First-principles data

| Compound | Symmetry | Case | Theory | Remark | Result | experimental value |
|---|---|---|---|---|---|---|
| Li4NbO5 | C2/c | - | r²SCAN | - | mass density 3.60 g/cm3; E$_{compound}$ − E$_{competing}$ phases 102 meV/atom; E$_{coh}$ 5.01 eV/atom | - |
| SiNF | No. 29 | spin-paired calculation | r2SCAN+rVV10 | - | formation energy -2.2 eV/atom | - |
| Sr3CoNbN4 | P-42m | - | r²SCAN | - | volume per atom 19 Å^3/atom | - |
| KNaMn4As2Te2 | Amm2 | (110) surface | r2SCAN+rVV10 | - | E$_{surf}$ 0.8 J/m^2 | - |
| AlVO4 | P2/c | - | r²SCAN | - | optical dielectric constant calculated with r2SCAN 6.27 | - |
| Bi2SnS5 | C2/m | - | r2SCAN+rVV10 | - | volume per atom 25 Å^3/atom | - |
| Li$_2$FeP$_4$O$_{12}$ | No. 7 | ion: Li, by: vacancy, directions: 1 | HSE06 (on a learned potential's structures, which DFT didn't relax again where its forces were small, with any size correction from that potential's own relaxations, and in HSE06's lattice) | here with no correction for the supercell's size | HSE06 hybrid-functional diffusion barrier of lithium vacancies along the easiest route 1.01 eV | - |
| V$_3$Se$_5$ | No. 2 | - | r2SCAN+rVV10 | - | formation energy -1.0 eV/atom | - |
| Fe$_2$P$_3$O$_{10}$Cl | No. 5 | - | r²SCAN | - | average voltage vs. Li down to 1.5 V 2.73 V; Li storage capacity down to 1.5 V 569 mAh/g; volume change on Li uptake down to 1.5 V 3 %; proportion of total capacity available from complete Fe reduction 71 % | - |
| TcAg2Zn | R-3m | - | r²SCAN | - | magnetization M 0.0 Bohr magnetons per atom | - |
| Mg2AlCr2F15 | P1 | - | r2SCAN+U | the magnetic order is undecided | magnetization M 0.2 Bohr magnetons per atom | - |
| NiMn$_2$O$_4$ | No. 91 | - | r2SCAN+U | - | magnetization M 0.9 Bohr magnetons per atom | NiMn2O4 (phase not stated): saturation moment per atom 0.05 μB (4.2 K, cation distribution parameter y = 0.74) |
| (111) LiTlBr$_4$ surface | No. 14 | - | r2SCAN+rVV10 | - | E$_{surf}$ 0.2 J/m^2 | - |
| CdGe5Mo2O12 | P312 | - | r2SCAN+U | - | mass density 5.21 g/cm3 | - |
| Li$_2$HgS$_2$ | No. 115 | - | HSEsol | - | calculated minimum direct band gap 1.96 eV; mass density 4.85 g/cm3; E$_{compound}$ − E$_{competing}$ phases 33 meV/atom | - |
| TiSi$_2$N$_4$ | No. 194 | - | r²SCAN | - | volume per atom 10 Å^3/atom | - |
| Sr2Bi3RuO12 | C2/m | - | r²SCAN | - | formation energy -1.5 eV/atom | - |
| Bi2CrS4 | P3 | - | r2SCAN+rVV10 | - | volume per atom 24 Å^3/atom | - |
| ScInSe$_3$ | No. 166 | - | r2SCAN+rVV10 | - | formation energy -1.3 eV/atom | - |
| Hf$_4$CrGa$_3$N | No. 162 | - | r²SCAN | - | bulk modulus K 143 GPa | - |
| WRu4 | Cmcm | - | r²SCAN | - | volume per atom 14 Å^3/atom | - |
| CrRu$_4$Ga$_3$ | No. 139 | - | r²SCAN | - | bulk modulus K 221 GPa | - |
| SrSc$_4$Pd$_5$ | No. 123 | - | r²SCAN | - | magnetization M 0.0 Bohr magnetons per atom | - |
| YCo$_{10}$Al$_2$ | No. 71 | - | r²SCAN | - | magnetization M 1.3 Bohr magnetons per atom | - |
| MoCrGa$_8$ | No. 221 | - | r²SCAN | - | bulk modulus K 94 GPa | - |
| CaMgCo$_2$Cu$_2$ | No. 44 | - | r²SCAN | - | formation energy 0.1 eV/atom | - |
| YPt$_2$In | No. 225 | - | r²SCAN | - | volume per atom 19 Å^3/atom | - |
| Mg$_3$NiAlMo$_6$N$_{12}$ | No. 149 | double counting: fixed, bands: r2scan, kelvin: 600 | r2SCAN+DMFT at 600 K with a fixed double counting, paramagnetic | - | DMFT gap in the paramagnetic phase 0.0 eV; DMFT long-time local moment along one axis in the paramagnetic state, maximum over sites 1.47 Bohr magnetons; largest unscreened (instantaneous) local moment along one axis within DMFT 1.63 Bohr magnetons | - |
| ordered W$_{0.5}$Mo$_{0.5}$ | No. 227 | - | r²SCAN | - | bulk modulus K 298 GPa | - |
| BaCdInBi2 | R-3m | start: HSE06 | G0W0@HSE06 with spin-orbit coupling | - | energy margin of the topological classification (G0W0) 0.41 eV; signed inversion gap at the G0W0 level (negative when bands are inverted) -0.63 eV; lasting inversion energy from one-shot GW -0.41 eV | - |
| BeSiN2 | P3m1 | - | r²SCAN | - | shear modulus G 102 GPa; modulus of elasticity 272 GPa | - |
| Mn$_2$SiO$_6$ | No. 58 | - | r2SCAN+U | - | maximum local magnetic moment 2.50 Bohr magnetons; magnetic polarization J 0.00 T; min(E$_{non}$-FM) − E$_{FM}$ -17.8 meV per magnetic atom | - |